First-principles data

Task: estimate the DFT-r2SCAN result for the point defect V_O in α-quartz GeO2 [P3_121, no. 152] (total magnetization (μB): 1 for q = +1, 0 for q = 0, metastable minimum for q = +1) (remark: one charge is never the lowest (negative U); from an extrapolated curve; such barriers missed their lab check, and real ones can be far lower).
Answer: Marcus barrier for electron capture in charge state +1 1.28 eV, classical barrier for hole capture at charge state 0 (configuration-coordinate diagram) 0.08 eV and Marcus barrier height for hole trapping at the defect with charge 0 0.13 eV

Task: estimate the HISS result for a vacancy of O next to interstitial H in HfZrO4 [Pc] (on the O site with 2 Hf + 1 Zr neighbours at a mean 2.11 Å, net spin 0 μB at charge +3 and 1 μB at charge +2) (remark: one charge is never the lowest (negative U); the pair isn't bound at some charges; such barriers missed their lab check, and real ones can be far lower).
Answer: Marcus barrier for electron capture in charge state +3 0.14 eV

Q: What does HISS give for Li_Ga-O_N in hexagonal GaN (spin-polarized, total moment 2 μB at charge state +1 and 1 μB at charge state 0) (remark: such barriers missed their lab check, and real ones can be far lower)?
A: The Marcus barrier for electron capture in charge state +1 is 1.99 eV, the classical barrier for hole capture at charge state 0 (configuration-coordinate diagram) is 0.02 eV and the Marcus barrier height for hole trapping at the defect with charge 0 is 0.03 eV.

Q: What does DD-r2SCAN give for the point defect Se_O in monoclinic ZrO2 (on O bonded to 3 Zr at 2.09 Å on average, magnetization 0 μB per cell at charge +2 and 1 μB per cell at charge +1, not the lowest-energy form at charge +2) (remark: it has rearranged away from the named sites; one charge is never the lowest (negative U); such barriers missed their lab check, and real ones can be far lower)?
A: The Marcus barrier for electron capture in charge state +2 is 0.13 eV.

Q: What does HISS give for N_O-V_Ga in β-Ga2O3 (Ga site: 4-fold O coordination, mean distance 1.84 Å, O site: 3-fold Ga coordination, mean distance 1.87 Å, net moment 2 μB (q = 0) and 1 μB (q = -1)) (remark: one charge is never the lowest (negative U); the host also self-traps holes; such barriers missed their lab check, and real ones can be far lower)?
A: The Marcus barrier height for hole trapping at the defect with charge -1 is 0.47 eV.

Q: What does DFT-HSE06 give for Zr_Si-V_Si in alpha-quartz SiO2 [P3_221, no. 154] (total magnetization (μB): 0 for q = -2, 1 for q = -3, metastable minimum for q = -2) (remark: it has rearranged away from the named sites; the same atoms are lower as another defect; a lower electronic state was found; one charge is never the lowest (negative U); an unsure charge correction; other motions may carry the capture; one vibration describes it poorly; such barriers missed their lab check, and real ones can be far lower)?
A: The Marcus barrier height for hole trapping at the defect with charge -3 is 0.12 eV.

Task: estimate the HISS result for the point defect V_Zr in zircon-type ZrSiO4 (total magnetization (μB): 0 for q = 0, 1 for q = -1, metastable minimum for q = -1) (remark: a lower electronic state was found; one charge is never the lowest (negative U); the carrier changes its orbital on the way; one vibration describes it poorly; such barriers missed their lab check, and real ones can be far lower).
Answer: Marcus barrier for electron capture in charge state 0 0.12 eV, classical barrier for hole capture at charge state -1 (configuration-coordinate diagram) 0.00 eV and Marcus barrier height for hole trapping at the defect with charge -1 0.05 eV

Q: What does DD-r2SCAN give for the point defect Ge_Y in C-type Y2O3 (Y site, CN = 6 (O), d_avg = 2.28 Å, M = 0 μB (q = +1), 1 μB (q = 0)) (remark: one charge is never the lowest (negative U); other motions may carry the capture; the carrier changes its orbital on the way; one vibration describes it poorly; the host also self-traps holes; from an extrapolated curve; such barriers missed their lab check, and real ones can be far lower)?
A: The Marcus barrier height for hole trapping at the defect with charge 0 is 0.73 eV.

Q: What does DFT-HSE06 give for a vacancy of O in α-SnO [P4/nmm] (net spin 1 μB at charge +1 and 0 μB at charge 0) (remark: one charge is never the lowest (negative U); from an extrapolated curve; such barriers missed their lab check, and real ones can be far lower)?
A: The Marcus barrier for electron capture in charge state +1 is 0.00 eV and the Marcus barrier height for hole trapping at the defect with charge 0 is 0.04 eV.

Q: What does DFT-HSE06 give for Au on Si's site next to interstitial O in diamond cubic Si [Fd-3m] (net spin 0 μB at charge +1 and 1 μB at charge 0) (remark: such barriers missed their lab check, and real ones can be far lower)?
A: The Marcus barrier for electron capture in charge state +1 is 1.42 eV, the classical barrier for hole capture at charge state 0 (configuration-coordinate diagram) is 0.11 eV and the Marcus barrier height for hole trapping at the defect with charge 0 is 0.08 eV.

Task: estimate the DFT-HSE06 result for C_Si-Cl_C in 4H-SiC (at the hexagonal C site and the quasi-cubic Si site, total magnetic moment 1 μB (charge +2) and 0 μB (charge +1), metastable state of charge +2) (remark: other motions may carry the capture; such barriers missed their lab check, and real ones can be far lower).
Answer: Marcus barrier for electron capture in charge state +2 0.18 eV

Task: estimate the DFT-HSE06 result for Ge on Cd's site in zinc-blende CdTe [F-43m] (net spin 1 μB at charge +1 and 0 μB at charge 0) (remark: such barriers missed their lab check, and real ones can be far lower).
Answer: Marcus barrier for electron capture in charge state +1 0.22 eV, classical barrier for hole capture at charge state 0 (configuration-coordinate diagram) 0.24 eV and Marcus barrier height for hole trapping at the defect with charge 0 0.17 eV

Task: estimate the DFT-r2SCAN result for the point defect Os_Ti in antiferrodistortive TiSrO3 (spin-polarized, total moment 1 μB at charge state +3 and 2 μB at charge state +2) (remark: the carrier changes its orbital on the way; depends on the cell's size; may include a distortion of the host itself; such barriers missed their lab check, and real ones can be far lower).
Answer: Marcus barrier for electron capture in charge state +3 0.30 eV, classical barrier for hole capture at charge state +2 (configuration-coordinate diagram) 0.00 eV and Marcus barrier height for hole trapping at the defect with charge +2 0.00 eV

Task: estimate the HISS result for Lu_Hf-V_O in m-HfO2 (on O bonded to 3 Hf at 2.08 Å on average, magnetization 0 μB per cell at charge +1 and 1 μB per cell at charge 0, not the lowest-energy form at charge 0) (remark: such barriers missed their lab check, and real ones can be far lower).
Answer: Marcus barrier for electron capture in charge state +1 0.06 eV

Q: What does DFT-r2SCAN give for the point defect Ni_La in A-type La2O3 (spin-polarized, total moment 3 μB at charge state 0 and 2 μB at charge state -1) (remark: the carrier changes its orbital on the way; such barriers missed their lab check, and real ones can be far lower)?
A: The Marcus barrier for electron capture in charge state 0 is 0.68 eV.

Task: estimate the DFT-r2SCAN result for C on O's site in MgO [Fm-3m] (net spin 1 μB at charge +3 and 2 μB at charge +2, in a metastable form at charge +3) (remark: it has rearranged away from the named sites; one charge is never the lowest (negative U); one vibration describes it poorly; from an extrapolated curve; such barriers missed their lab check, and real ones can be far lower).
Answer: Marcus barrier for electron capture in charge state +3 1.36 eV and Marcus barrier height for hole trapping at the defect with charge +2 0.29 eV

Q: What does HISS give for the point defect Pd_In in ZB InP (spin-polarized, total moment 2 μB at charge state -1 and 1 μB at charge state -2) (remark: the spin is unsure; such barriers missed their lab check, and real ones can be far lower)?
A: The Marcus barrier for electron capture in charge state -1 is 0.03 eV and the Marcus barrier height for hole trapping at the defect with charge -2 is 2.17 eV.

Task: estimate the HISS result for the point defect W_Al in wurtzite AlN (spin-polarized, total moment 2 μB at charge state +1 and 3 μB at charge state 0) (remark: the spin is unsure; the carrier changes its orbital on the way; such barriers missed their lab check, and real ones can be far lower).
Answer: Marcus barrier for electron capture in charge state +1 0.26 eV

Task: estimate the HISS result for N on O's site in anatase TiO2 [I41/amd] (net spin 1 μB at charge 0 and 0 μB at charge -1) (remark: one charge is never the lowest (negative U); the host also self-traps holes; such barriers missed their lab check, and real ones can be far lower).
Answer: Marcus barrier height for hole trapping at the defect with charge -1 0.22 eV

Q: What does DFT-HSE06 give for V_Ge-H_i in zincblende Si0.5Ge0.5 [F-43m, no. 216] (ordered alloy, total magnetic moment 1 μB for q = 0 and 0 μB for q = -1) (remark: the same atoms are lower as another defect; the spin is unsure; other motions may carry the capture; from an extrapolated curve; such barriers missed their lab check, and real ones can be far lower)?
A: The Marcus barrier for electron capture in charge state 0 is 0.10 eV.

Q: What does DFT-HSE06 give for Mg_In-V_In in bixbyite In2O3 [Ia-3, no. 206] (at In sites with 6 O neighbors (average 2.18 Å) and 6 O neighbors (average 2.19 Å), spin moment 0 μB in the -2 charge state and 1 μB in the -3 charge state, with the -2 charge state in a metastable structure) (remark: one charge is never the lowest (negative U); a lower electronic state was found; the pair isn't bound at some charges; one vibration describes it poorly; from an extrapolated curve; such barriers missed their lab check, and real ones can be far lower)?
A: The Marcus barrier for electron capture in charge state -2 is 0.67 eV.

Task: estimate the DFT-HSE06 result for La_Al-V_O in alpha-Al2O3 [R-3c, no. 167] (spin-polarized, total moment 1 μB at charge state +3 and 0 μB at charge state +2) (remark: from an extrapolated curve; such barriers missed their lab check, and real ones can be far lower).
Answer: Marcus barrier height for hole trapping at the defect with charge +2 0.25 eV

Q: What does DFT-r2SCAN give for the point defect Se_C in C [Fd-3m, no. 227] (total magnetization (μB): 0 for q = 0, 1 for q = -1, metastable minimum for q = 0) (remark: one charge would lose its carrier to a band; from an extrapolated curve; such barriers missed their lab check, and real ones can be far lower)?
A: The Marcus barrier for electron capture in charge state 0 is 0.21 eV.

Q: What does HISS give for Si_As-V_Ga in zincblende GaAs [F-43m, no. 216] (spin-polarized, total moment 1 μB at charge state -1 and 0 μB at charge state -2) (remark: one charge is never the lowest (negative U); such barriers missed their lab check, and real ones can be far lower)?
A: The Marcus barrier for electron capture in charge state -1 is 0.62 eV and the Marcus barrier height for hole trapping at the defect with charge -2 is 0.11 eV.

Task: estimate the DFT-HSE06 result for the point defect Re_Ga in 3C-GaP (spin-polarized, total moment 1 μB at charge state +1 and 0 μB at charge state 0) (remark: such barriers missed their lab check, and real ones can be far lower).
Answer: Marcus barrier height for hole trapping at the defect with charge 0 0.23 eV

Task: estimate the DFT-HSE06 result for O on F's site in CaF2 [Fm-3m] (net spin 1 μB at charge +2 and 0 μB at charge +1) (remark: from an extrapolated curve; such barriers missed their lab check, and real ones can be far lower).
Answer: Marcus barrier height for hole trapping at the defect with charge +1 0.21 eV